crystalline InAs (F-43m) containing 6.25 Cl_As impurities per hundred As sites (1.1×10²¹ cm⁻³), periodic array of neutral dopants, at the undoped r2SCAN+rVV10 lattice, site symmetry mm2, no spin-orbit coupling / HSE06 on r2SCAN geometries (remark: not checked against measurements; the host is distorted throughout the cell) / ΔE_V on doping (host-core aligned): -0.129 eV / unfolded spectral weight of the valence band maximum: 79 % / Cl contribution to the valence band maximum: 1.1 %
cubic ZnS (F-43m) doped with Br on 1.56% of the S sites (4.0×10²⁰ cm⁻³), regularly spaced neutral dopants, constrained to the pristine r2SCAN cell, no SO coupling / TASK on r2SCAN geometries (remark: not checked against measurements) / ΔE_V on doping (host-core aligned): -0.021 eV / unfolded spectral weight of the valence band maximum: 97 % / Br contribution to the valence band maximum: 0.3 % / E_C(doped) − E_C(undoped) with the host cores aligned: -0.063 eV / spectral weight retained by the conduction band edge: 99 % / Br character at the bottom of the conduction band: 0.7 %
Bi-doped ZnO (P63mc, 6.25% of Zn sites substituted, 2.6×10²¹ cm⁻³), regularly spaced neutral dopants, constrained to the pristine r2SCAN cell, no SO coupling / TASK on r2SCAN geometries (remark: not checked against measurements) / ΔE_V on doping (host-core aligned): 0.055 eV / unfolded spectral weight of the valence band maximum: 77 % / Bi contribution to the valence band maximum: 0.0 % / E_C(doped) − E_C(undoped) with the host cores aligned: 0.489 eV / spectral weight retained by the conduction band edge: 67 % / Bi character at the bottom of the conduction band: 8.1 %
anatase TiO2 (I41/amd) containing 9.1×10²⁰ cm⁻³ substitutional Cl on O sites (1.56% site fraction), periodic array of neutral dopants, undoped r2SCAN lattice, site symmetry m, no SOC / LAK on r2SCAN geometries (remark: not checked against measurements; another form is close in energy, and other methods may prefer it) / ΔE_V on doping (host-core aligned): -0.054 eV / unfolded spectral weight of the valence band maximum: 91 % / Cl contribution to the valence band maximum: 0.7 % / E_C(doped) − E_C(undoped) with the host cores aligned: 0.048 eV / spectral weight retained by the conduction band edge: 94 % / Cl character at the bottom of the conduction band: 0.1 %
SiGe (F-43m) with Pb on 1.56% of the Ge sites (3.7×10²⁰ cm⁻³), ordered alloy, periodic array of neutral dopants, at the undoped r2SCAN lattice, no spin-orbit coupling / r2SCAN meta-GGA (remark: not checked against measurements) / ΔE_V on doping (host-core aligned): 0.028 eV / unfolded spectral weight of the valence band maximum: 98 % / Pb contribution to the valence band maximum: 2.1 % / E_C(doped) − E_C(undoped) with the host cores aligned: 0.000 eV / spectral weight retained by the conduction band edge: 99 % / Pb character at the bottom of the conduction band: 1.0 %
P3̅m1 HfS2 with Re at 1.7×10²¹ cm⁻³ on 11.1% of Hf sites, bulk layered compound, periodic impurities in the neutral charge state, lattice vectors from r2SCAN+rVV10 before doping, SOC off / r2SCAN on r2SCAN+rVV10 geometries (remark: not checked against measurements) / ΔE_V on doping (host-core aligned): 0.001 eV / unfolded spectral weight of the valence band maximum: 97 % / Re contribution to the valence band maximum: 0.7 % / spin splitting at the top of the valence band (E_minority − E_majority): 0.035 eV / E_C(doped) − E_C(undoped) with the host cores aligned: -0.024 eV / spectral weight retained by the conduction band edge: 73 %